compound, space group, case, theory, mean electron effective mass [m_e]
ScInGaAlO6, "R3, #146", 1/1 superlattice, vdW-DF-cx, 0.35